Mg$_{2}$Cd (Cmcm) by LAK (remark: doubtful: it includes the strain energy of another functional's geometry) -> mixing energy relative to Cd and Mg in the P63/mmc structure -47.44 meV/atom